GGA-PBEsol gives a (001)-oriented SrTiO3/SrZrO3 perovskite superlattice (1 and 1 cation planes in turn, stress-free, space group Pc, pseudocubic axes a ≤ b) (remark: not checked against measurements) a unit-cell edge length a of 3.999 Å, a lattice constant b of 3.999 Å, a c of 3.998 Å, a volume per f.u. of 63.94 Å^3, an average cation–anion–cation bond angle between linked octahedra of 161.9 deg and a max. cell-angle deviation from 90° of 0.1 deg.
LDA predicts that anatase-phase TiO2 in which 1 La and 1 Ta replace Ti atoms in a cell of 8 formula units (lowest-energy config. found, stress σ = 0, s.g. P1, ideal anatase axes a ≤ b) (remark: not checked against measurements) has a unit-cell edge length a of 3.735 Å, a lattice constant b of 3.765 Å, a c of 10.394 Å, a volume per f.u. of 36.53 Å^3 and a max. cell-angle deviation from 90° of 1.4 deg.
LDA predicts that polar orthorhombic (Pca21) HfO2 with Al on 6.25% of the cation sites and compensating vacancies on 1.56% of the O sites ((001) film at +2% biaxial strain, one quasi-random Hf30Al2O63 cell) (remark: not checked against measurements) has a unit-cell edge length a of 5.270 Å, a b of 5.058 Å and a lattice parameter c of 4.928 Å.
r2SCAN+rVV10 predicts that perovskite SrZrO3 ((111) film at 0% biaxial strain, space group Pnma, pseudocubic axes a ≤ b ≤ c) (remark: not checked against measurements) has a unit-cell edge length a of 4.092 Å, a lattice constant b of 4.107 Å, a c of 4.107 Å, a volume per f.u. of 69.03 Å^3, an average cation–anion–cation bond angle between linked octahedra of 155.7 deg and a max. cell-angle deviation from 90° of 0.2 deg.
LDA gives wz-AlN with a cation-site Cr concentration of 25% (fully relaxed Al36Cr12N48 supercell, one special quasi-random structure) (remark: not checked against measurements) a unit-cell edge length a of 3.111 Å and a lattice parameter c of 4.944 Å.
r²SCAN gives polar orthorhombic (Pca21) Hf0.5Zr0.5O2 with Sc on 12.5% of the cation sites and compensating vacancies on 3.12% of the O sites ((111) film at -2% biaxial strain, one quasi-random Hf14Zr14Sc4O62 cell) (remark: not checked against measurements; the polar phase is strongly distorted) a unit-cell edge length a of 5.179 Å, a b of 5.036 Å and a lattice parameter c of 5.078 Å.
r²SCAN gives wz-AlN with a cation-site In concentration of 25% (fully relaxed Al36In12N48 supercell, one special quasi-random structure) (remark: not checked against measurements) a unit-cell edge length a of 3.212 Å and a lattice parameter c of 5.168 Å.
Measurements on Nb7BaO9 (P4/mmm) find a = 4.195, c = 12.426 Å (X-ray diffraction). r²SCAN gives Nb7BaO9 [#123] a lattice parameter along the a axis of 4.200 Å and a c of 12.447 Å.
GGA-PBEsol predicts that charge-compensated Gd/Ti co-doped polar orthorhombic ZrO2 (Pca2_1) with Gd on 12.5% and Ti on 6.25% of cation sites and vacancies on 3.12% of O sites (fully relaxed Zr26Gd4Ti2O62 supercell, one special quasi-random structure) (remark: not checked against measurements; the polar phase is strongly distorted) has a unit-cell edge length a of 5.226 Å, a b of 5.105 Å and a lattice parameter c of 5.108 Å.
LDA gives rs-GaN doped with 12.5% O (anion-site basis) and containing 4.17% compensating cation vacancies (cation-site basis) (σ = 0, Ga46N42O6 supercell) (remark: not checked against measurements) a unit-cell edge length a of 4.192 Å.
r²SCAN predicts that wz-GaN with a cation-site La concentration of 33.3% (film orientation (0001), -3% biaxial strain, Ga32La16N48 simulation cell, one quasi-random structure) (remark: not checked against measurements) has a unit-cell edge length a of 3.341 Å and a lattice parameter c of 5.753 Å.
r²SCAN gives sphalerite-type GaN with Lu occupying 41.7% of the cation sublattice (fully relaxed Ga28Lu20N48 supercell, one special quasi-random structure) (remark: not checked against measurements) a unit-cell edge length a of 4.752 Å.
LDA gives perovskite BaTiO3 with 2 La for Ba and 1 Ba vacancy in 8 formula units (lowest arrangement found, stress-free, space group Cm, pseudocubic axes a ≤ b ≤ c) (remark: not checked against measurements) a unit-cell edge length a of 3.898 Å, a lattice constant b of 3.900 Å, a c of 3.900 Å, a volume per f.u. of 59.29 Å^3 and an average cation–anion–cation bond angle between linked octahedra of 172.2 deg.
GGA-PBEsol gives polar orthorhombic ZrO2 doped with 12.5% Ce (cation-site basis), dopant-ordered by filling adjacent cation planes perpendicular to the Pca2_1 c axis in turn (σ = 0, Zr28Ce4O64 supercell) a unit-cell edge length a of 5.288 Å, a b of 5.107 Å and a lattice parameter c of 5.125 Å.
r2SCAN+rVV10 predicts that Sc-doped polar orthorhombic HfO2 (Pca2₁) with Sc on 6.25% of cation sites and charge-compensating vacancies on 1.56% of O sites (film orientation (001), -2% biaxial strain, Hf30Sc2O63 simulation cell, one quasi-random structure) (remark: not checked against measurements) has a unit-cell edge length a of 5.120 Å, a b of 4.918 Å and a lattice parameter c of 5.122 Å.
HSE predicts that Pb-doped polar orthorhombic Hf0.5Zr0.5O2 (Pca2₁) with Pb on 6.25% of cation sites and charge-compensating vacancies on 3.12% of O sites (fully relaxed Hf15Zr15Pb2O62 supercell, one special quasi-random structure) (remark: not checked against measurements) has a unit-cell edge length a of 5.291 Å, a b of 5.041 Å and a lattice parameter c of 5.110 Å.